PBEsol gives the L10 CoNi (110) surface (P4/mmm) (6.9 Å slab) a work function of 4.8 eV.
LDA gives the Ca$_8$Rh (111) surface (Fm$\bar{3}$m) (19.1 Å slab) a work function of 2.9 eV.
MS1 gives the ZrTaC$_2$ (100) surface (P4/nmm) (9.6 Å slab) a work function of 3.4 eV.
SCAN+rVV10 predicts that the (10-11) surface of Mg8LaSb6 (R-3) (13.3 Å film) has a work function of 3.9 eV.